Within r²SCAN, NbV3Cr2Co2 (space group I4mm) (remark: doubtful) is found to have a density of states N(E) averaged over approximately E_F ± 0.4 eV of 0.740 states/eV per atom, a spin polarization near the Fermi level of 66.29 %, a shear modulus (VRH average) of 61.71 GPa, a polycrystalline Young's modulus (Hill) of 164.5 GPa, a largest atomic spin magnetic moment of 1.362 Bohr magnetons and a VRH Poisson's ratio of 0.332.
Within MS-PBEl, A15 AuV3 is found to have a density of states N(E) averaged over approximately E_F ± 0.4 eV of 1.332 states/eV per atom.
Within RPA@r2SCAN, Sn2TeSe (space group P4/mmm) (remark: doubtful: the cell and its end members may not have kept one structure) is found to have an enthalpy of mixing ΔH_mix from the Fm-3m end members SnTe and SnSe of 31.70 meV/atom.
Within r²SCAN, the (11-20) facet of AcCsTe2 (space group R-3m) (thickness t = 9.7 Å) is found to have a calculated band gap of 2.25 eV.
Experimentally, LiZnAs (F-43m) has a = 5.924 Å (fluorite). half-Heusler LiZnAs (space group F-43m) was studied in r²SCAN, where its cell length a equals 5.905 Å.
Bi3SbTe2 (space group C2/c) was studied in BEEF-vdW (remark: doubtful: it includes the strain energy of another functional's geometry), where its E_form equals 0.00 eV/atom.
Ag_Pt in PtNbSi (space group Pnma) (1 of 8 replaced) was studied in HSE, where its density of states N(E) averaged over approximately E_F ± 0.4 eV equals 0.393 states/eV per atom.
Within r2SCAN+SOC, the (100) surface of BaAg2Zn2 (space group I4/mmm) (4.7 Å film) is found to have a γ_surf of 0.70 J/m².